Crystal, Space group, Method, Magnetization M [Bohr magnetons per atom]
tetragonal Ca2C3, I4/mmm, r2SCAN, 0.00
cubic NbVF6, Fm-3m, PBE, 0.00
YCo2BeB5, Imm2, PBE, 0.00
LiPt2Cu, Cmmm, r2SCAN, 0.00